Calculated properties

According to r2SCAN+rVV10, the reaction O-SiHCl2* + H2O + H2O → O-SiHCl(OH)* + HCl + H2O (co-reactant's ligand exchange; following O-H* + SiHCl3 → O-SiHCl2* + HCl; the grafted Si is bonded to one O of the surface) on α-cristobalite SiO2(101) surface with a single-silanol density of 4.9 nm⁻² (surface supercell of 1.63 nm²) has a lower bound on the imaginary mode frequency at the first-order saddle point of 75 cm^-1.
At the r2SCAN+rVV10 level, the etch step (*Si)Ge(OH)3 + HF(g) + H2O(g) → *SiH + GeF(OH)3(g) + H2O(g) (HF breaking the last Ge-Si back bond, with H2O as the proton's relay) on Si(111) covered by 1 ML H (one per top Si atom) (cell area 1.15 nm²) shows a lower bound for the TS imaginary mode (magnitude) of 1016 cm^-1.